[PBEsol on HSE06 geometries] monoclinic hafnium(IV) oxide [P21/c], interstitial hafnium, charge +3, spin 1/2, about C1 symmetry, nucleus: Hf with 7 O at 2.00 to 2.24 Å, 2.92 Å from the atom with the most spin (remark: hardly checked against measurements for such a metal; the orbital term is left out, and may be large; the isotropic part lacks core polarization): A_iso(¹⁷⁷Hf) = -3.10 MHz, axial part (A∥ − A_iso)/2 of the ¹⁷⁷Hf hyperfine tensor = 1.58 MHz